DFT results

PET-OMat-S (machine-learned potential) gives the InGaAlAs3(010) surface (space group #44) (slab thickness = 4.2 Å) a surface energy of 0.45 J/m2.
DFT (PBEsol) predicts that the WMo2Si6(010) surface (space group #71) (slab thickness = 7.8 Å) has a surface energy of 2.65 J/m2.
DFT (PBEsol) predicts that the ordered Sc0.5Al0.5N(110) surface (space group #123) (slab thickness = 4.3 Å) (remark: doubtful: it includes the strain energy of another functional's geometry) has a surface energy of 1.26 J/m2.
WC gives the (110) surface of rock-salt CsCl (space group Fm-3m) (17.5 Å film) a surface energy of 0.23 J/m2.
DFT (PBEsol) predicts that the rock-salt potassium chloride(001) surface (space group #225) (slab thickness = 12.4 Å) has a surface energy of 0.13 J/m2. When it is measured, the surface energy is 0.11 J/m² (single crystal, (001) face, 298 K, in air, cleavage).
DFT (PBEsol) gives the (10-11) surface of TiO2 (space group P6222) (7.8 Å film) a surface energy of 0.28 J/m2. Measurements on TiO2 (rutile, P42/mnm) find a mean surface energy of 2.2 J/m² (anhydrous surface).
PET-OMAD-S (machine-learned potential) gives the ordered Cs0.5Rb0.5F(11-20) surface (space group #166) (slab thickness = 6.3 Å) a surface energy of 0.30 J/m2.
PET-OMat-S (machine-learned potential) gives the MnCoNi2(110) surface (space group #47) (slab thickness = 4.1 Å) (remark: not the ground state) a surface energy of 1.90 J/m2.
DFT (PBE) predicts that the (11-20) surface of GaAl2Sb3 (space group P3m1) (6.5 Å film) (remark: doubtful: it includes the strain energy of another functional's geometry) has a surface energy of 0.56 J/m2.
MACE-MPA-0 (machine-learned potential) gives the (10-10) surface of hcp Tc (space group P63/mmc) (7.1 Å film) a surface energy of 2.70 J/m2.
DFT (PBE) predicts that the ordered Zr0.5Ti0.5O2(100) surface (space group #12) (slab thickness = 10.4 Å) has a surface energy of 0.78 J/m2.
DFT (PBE) gives the HfTaC2(110) surface (space group #123) (slab thickness = 4.5 Å) (remark: doubtful: it includes the strain energy of another functional's geometry) a surface energy of 1.75 J/m2.
r2SCAN+D3(BJ) gives the (0001) surface of rhombohedral Sb (space group R-3m) (14.7 Å film) (remark: doubtful: it includes the strain energy of another functional's geometry) a surface energy of 0.31 J/m2.
DFT (PBE) predicts that the AlCu(11-20) surface (space group #166) (slab thickness = 8.3 Å) (remark: doubtful: it includes the strain energy of another functional's geometry) has a surface energy of 1.14 J/m2.
PET-OMAD-S (machine-learned potential) predicts that the (10-10) surface of TiMoN2 (space group P-3m1) (4.9 Å film) has a surface energy of 1.79 J/m2.
r2SCAN meta-GGA predicts that the MnP-type tungsten phosphide(100) surface (slab thickness = 11.4 Å) (remark: doubtful: it includes the strain energy of another functional's geometry) has a surface energy of 2.40 J/m2.
DFT (PBEsol) predicts that the epsilon-FeSi-type nickel monosilicide(001) surface (slab thickness = 6.7 Å) has a surface energy of 1.13 J/m2.
PET-OMat-S (machine-learned potential) gives the MoGeSi(010) surface (space group #11) (slab thickness = 3.4 Å) a surface energy of 1.72 J/m2.
DFT (PBEsol) gives the (110) surface of FeCo2Ni (space group P4/mmm) (6.9 Å film) a surface energy of 2.78 J/m2.
MACE-MPA-0 (machine-learned potential) predicts that the FeCoB2(010) surface (space group #26) (slab thickness = 11.7 Å) has a surface energy of 2.95 J/m2.
DFT (PBEsol) gives the (110) surface of rock-salt ScN (space group Fm-3m) (7.9 Å film) a surface energy of 3.07 J/m2.
Vashishta (force field) predicts that the silica(110) surface (space group #82) (slab thickness = 6.3 Å) has a surface energy of 0.26 J/m2. Experimentally, SiO2 (amorphous) has a mean surface energy of 0.27 J/m² (surface enthalpy).
CHGNet 0.3.0 (machine-learned potential) predicts that the PbGeSi4(11-20) surface (space group #156) (slab thickness = 6.1 Å) has a surface energy of 0.46 J/m2.
r2SCAN meta-GGA gives the (100) surface of SrCu2Sb2 (space group P4/nmm) (11.5 Å film) (remark: doubtful: it includes the strain energy of another functional's geometry) a surface energy of 0.65 J/m2.
DFT (PBE) gives the (001) surface of K2NiF4-type Ba2RuO4 (space group I4/mmm) (20.4 Å film) a surface energy of 0.36 J/m2.
r2SCAN meta-GGA gives the hafnium oxide(001) surface (space group #61) (slab thickness = 5.1 Å) a surface energy of 1.78 J/m2.
DFT (PBE) gives the ordered Cd0.5Zn0.5Te(11-20) surface (space group #160) (slab thickness = 8.9 Å) (remark: doubtful: it includes the strain energy of another functional's geometry) a surface energy of 0.23 J/m2.
DFT-LDA gives the titanium(10-10) surface (space group #191) (slab thickness = 9.0 Å) a surface energy of 2.39 J/m2. In experiments on Ti (P63/mmc), the mean surface energy is 1.7 J/m².
DFT (PBEsol) gives the LuYO3(11-20) surface (space group #156) (slab thickness = 7.2 Å) a surface energy of 1.56 J/m2.
vdW-DF-cx predicts that the CoAuSi2(100) surface (space group #31) (slab thickness = 5.3 Å) (remark: doubtful: it includes the strain energy of another functional's geometry) has a surface energy of 1.78 J/m2.
DFT (PBE) gives the FeNi(11-20) surface (space group #166) (slab thickness = 8.8 Å) a surface energy of 2.19 J/m2.
DFT (PBEsol) predicts that the Co3Fe(111) surface (space group #221) (slab thickness = 8.0 Å) has a surface energy of 2.51 J/m2.